Calculated properties

compound	symmetry	measured	theory	result
CaLaCoO₄	I4mm	-	r²SCAN+U	Bader partial charge averaged over Ca sites 1.59 e; Bader partial charge averaged over La sites 2.10 e; Bader partial charge averaged over Co sites 1.51 e; Bader partial charge averaged over O sites -1.30 e
AuInS₂	Ibam	-	r²SCAN+rVV10	in-plane electron effective mass 0.41 m_0; n-type DOS effective mass 0.61 m_0; effective conduction band density of states (300 K) 1.2e+19 per cm³; E_CB2 − E_CB1 0.11 eV; hole mass 0.53 m_0; in-plane hole effective mass 0.50 m_0
Rb3TlNp3S8	R-3m	-	r²SCAN+rVV10	calculated VBM–CBM gap 0.30 eV
Mg₈CuAg₂	C2/m	-	DFT-r2SCAN	real part of the dielectric function at 633 nm -26; imaginary part of the relative permittivity at 633 nm 18
SrMg₂Cu	Cmcm	-	DFT-r2SCAN	single-crystal elastic constant C11 52.8 GPa; single-crystal elastic constant C12 26.0 GPa; single-crystal elastic constant C13 30.9 GPa; single-crystal elastic constant C22 39.4 GPa; single-crystal elastic constant C23 19.5 GPa; single-crystal elastic constant C33 65.2 GPa
CsAgYBr₆	C2	-	r²SCAN+rVV10	effective electron mass in the b direction 8.2 m_0; CB effective mass me* at 2° from the a* direction 20 m_0; electron mass 2° off the c-axis 28 m_0
Sc₄NiAl₁₂	Im-3m	-	DFT-r2SCAN	bulk modulus B0 98 GPa
AgSb₄Te₇	P-3m1	-	r²SCAN+rVV10	L* value 85; a* 1; b* value -3; CIE 1976 a,b chroma 3
Rb2Ag3Cl5	C2/m	-	r²SCAN+rVV10 shifted to the HSE06 gap	refractive index n for 589 nm light polarised at 11° to the c axis 1.85; real part of the refractive index for E ∥ b at 589 nm 1.86; refractive index at 589 nm for light polarized at 33° to a 1.86
whewellite (CaC₂O₄·H₂O)	-	refractive index 1.553 (whewellite, at 589 nm, middle principal value)	r²SCAN+rVV10 shifted to the HSE06 gap	real part of the refractive index for E ∥ b at 589 nm 1.53; refractive index n for 589 nm light polarised nearly normal to the b–c plane 1.61; refractive index n for 589 nm light polarised at 9° to the c axis 1.70
Hf3IrSi3	C2/m	-	DFT-r2SCAN	absorptive part ε2 of the interband dielectric function averaged from 800 to 2500 nm 32
Al₃Cm₃Si₃O₁₂N₂	C2	-	DFT-r2SCAN	ΔHf -3.06 eV per atom
V₂Te₂O₉	P2₁/c	-	DFT-r2SCAN	electron occupation of the 3d subshell per vanadium atom 2.9; vanadium 3d band centre (filled states only, valence band top at zero) -3.41 eV; electron occupation of the 5s subshell per tellurium atom 1.4; tellurium 5s band centre (filled states only, valence band top at zero) -7.94 eV; electron occupation of the 5p subshell per tellurium atom 1.8; tellurium 5p band centre (filled states only, valence band top at zero) -4.30 eV
ScHfNi₂Sb₂	I-42d	-	DFT-r2SCAN	ħω_p (intraband, unscreened) 3.67 eV; lowest principal unscreened plasma frequency 3.48 eV; ħω of the lowest plasmon 0.91 eV; width of the transparency window above the plasmon 0.16 eV; percentage of solar radiation absorbed by an opaque slab 58 %; VLT (10 nm film) 28 %
Mg₅MnCl₁₂	C2/m	-	DFT-HSE06	maximum absolute local magnetic moment on Mn (atomic-sphere integration) 4.50 μ_B
VWSe₂S₂	P-6m2	-	r²SCAN+rVV10	Bader partial charge averaged over V sites 1.33 e; Bader partial charge averaged over W sites 1.48 e; Bader partial charge averaged over Se sites -0.66 e; Bader partial charge averaged over S sites -0.74 e